Computed values

La2CoO4 (P42/ncm), temperature: 300
functional: r2SCAN+U
Γ$_{4ph}$/Γ$_{total}$ of heat-carrying phonons at 300 K (r2SCAN+U, BTE): 9.7 %
MFP above which phonons contribute half of κ$_{L}$ at 300 K from the Boltzmann transport equation with r²SCAN+U: 8.0 nm
increase in κ$_{L}$ for isotopically pure versus natural material at 300 K in r2SCAN+U: 0.19 %